First-principles data

Crystal & Space group & System & Functional & Remark & Energy of formation [eV per atom] \\
\hline
GdGaO$_{3}$ & C2/m & - & SevenNet-l3i5 (machine-learned potential) & - & -2.65 \\
MnFeB$_{2}$ & Pmc2$_{1}$ & - & MACE-MPA-0 (machine-learned potential) & - & -0.46 \\
In$_{4}$SeS$_{3}$ & Pm & - & PBEsol+D3(BJ) & doubtful: it includes the strain energy of another functional's geometry & -0.58 \\
Ti$_{4}$CdAlC$_{2}$ & P$\bar{6}$m2 & - & GGA-PBEsol & doubtful: it includes the strain energy of another functional's geometry & -0.67 \\
stannite-type Cu$_{2}$CoSnS$_{4}$ & - & - & LDA & doubtful & -0.44 \\
SiSn & P3m1 & - & MACE-MPA-0 (machine-learned potential) & - & 0.15 \\
Sc$_{3}$Co$_{2}$Si$_{3}$ & Cmcm & - & GGA-PBE & - & -0.83 \\
Ge4SSe2Te & Pmmm & - & PET-OMat-S (machine-learned potential) & - & -0.15 \\
HfZrN$_{2}$ & P4/mmm & - & MACE-MPA-0 (machine-learned potential) & - & -1.78 \\
Al2GaP2As & P3m1 & - & PET-MAD-S 1.6 (machine-learned potential) & - & -0.63 \\
SnReS$_{4}$ & P2/m & - & LDA & doubtful: it includes the strain energy of another functional's geometry & -0.43 \\
InB$_{2}$Sb$_{3}$ & P$\bar{6}$m2 & - & PBE+D3(BJ) & - & 0.58 \\
Pt5PdGe2Si & Amm2 & - & SevenNet-0 (machine-learned potential) & - & -0.51 \\
InSbSe$_{2}$Te & R3m & - & LDA & - & -0.28 \\
BiTaS$_{4}$ & Cmmm & - & GGA-PBE & - & -0.49 \\
SrY$_{2}$CoO$_{5}$ & Immm & spins ferromagnetic & revPBE & doubtful: it includes the strain energy of another functional's geometry & -2.53 \\
Ti$_{3}$VO$_{6}$ & R3 & - & r²SCAN & doubtful: it includes the strain energy of another functional's geometry & -3.04 \\
Cd$_{2}$SeTe & R$\bar{3}$m & - & PET-MAD-S 1.6 (machine-learned potential) & - & -0.52 \\
NbTeSe & - & sheet & GGA-PBE & - & -0.61 \\
Ti$_{2}$N$_{2}$O & Cmc2$_{1}$ & - & r²SCAN & - & -2.04 \\
SrFe$_{2}$HfO$_{6}$ & R32 & - & GGA-PBE & not the ground state & -2.09 \\
Au$_{2}$HgInSn & P$\bar{6}$m2 & - & SCAN & doubtful: it includes the strain energy of another functional's geometry & -0.19 \\
PbSi$_{2}$Ge$_{3}$ & I$\bar{4}$m2 & - & GGA-PBE & doubtful: it includes the strain energy of another functional's geometry & 0.18 \\
Be12Cr & I4/mmm & - & SevenNet-0 (machine-learned potential) & - & -0.08 \\
PtNi$_{4}$Si$_{5}$ & P4/mmm & - & GGA-PBEsol & - & -0.34 \\
TaSiC2 & P63mc & - & r²SCAN & doubtful: it includes the strain energy of another functional's geometry & -0.01 \\
Ti$_{2}$TaAlRu$_{4}$ & P4/mmm & - & GGA-PBE & - & -0.73 \\
LiAu2PbSn2 & R3m & - & r²SCAN & - & -0.24 \\
YGaO$_{3}$ & C2/m & - & GGA-PBEsol & doubtful: it includes the strain energy of another functional's geometry & -2.77 \\
MgScTe₂I & I4̄m2 & - & PET-MAD-S 1.6 (machine-learned potential) & - & -1.09 \\
6H-GeC & - & started as P63mc & LDA & - & 0.42 \\
SrMgCuBi$_{2}$ & P3m1 & - & LAK & - & -0.29 \\